TASK gives the N_O substitutional defect near the SiO2/GaN interface, polar-face model (2.0 Å into the amorphous SiO2 from interface 2, the N face, (000-1), of GaN against SiO2, at a site bonded to 1 Ga + 1 Si) (remark: one site in one model; the same calculation in HSE06 missed its lab check) a Fermi level position above the GaN VBM where the stable charge state changes between +2 and +1 of 0.19 eV, a Fermi level position above the GaN VBM where the stable charge state changes between +1 and 0 of 0.69 eV and a Fermi level position above the GaN VBM where the stable charge state changes between 0 and -1 of 1.62 eV. hybrid DFT (HSE06) predicts that an O vacancy near the interface of Al2SiO5 on GaN(0001) (2.5 Å into the amorphous Al2SiO5 from interface 2, the N face, (000-1), of GaN against Al2SiO5, at a site bonded to 1 Al + 1 Si) (remark: one site in one model; a nearby site is lower; a lower state of another sort isn't counted; not converged with the cell's size; a lower structure may be missing; this method missed its lab check) has a Fermi level position above the GaN VBM where the stable charge state changes between +2 and 0 of 2.22 eV, a conduction band minimum of GaN minus the (+2/0) charge transition level of 0.99 eV, a (+2/0) charge transition level above the a-Al2SiO5 VBM of 3.13 eV and a CTL (+2/0) depth below the a-Al2SiO5 CBM of 2.58 eV. HISS predicts that the Fe_Ga defect near the Al2O3-on-GaN(0001) interface (3.4 Å into the GaN from interface 1, the Ga face, (0001), of GaN against Al2O3) (remark: one site in one model) has a Fermi level position above the GaN VBM where the stable charge state changes between 0 and -1 of 2.74 eV. hybrid DFT (HSE06) gives HfO2/GaN(0001) interface with a nearby nitrogen vacancy (1.5 Å into the GaN from interface 1, the Ga face, (0001), of GaN against HfO2, at a site bonded to 4 Ga) (remark: one site in one model; the defect moves or rebonds away from this site; includes a wider rearrangement of the stack; not converged with the cell's size; this method missed its lab check) a Fermi level position above the GaN VBM where the stable charge state changes between +3 and +1 of 1.68 eV, a conduction band minimum of GaN minus the (+3/+1) charge transition level of 1.53 eV, a (+3/+1) charge transition level above the a-HfO2 VBM of 2.74 eV and a CTL (+3/+1) depth below the a-HfO2 CBM of 2.81 eV.